When WSe2 with 35% WS2, doped with 10^19 cm⁻³ Ta, grown at 525 °C with anion share 0.6 is calculated with VASP (PBEsol with hybrid band edges) (remark: in holes, at the solubility limit), the log10 of the doping limit in cm⁻³ is 19.65.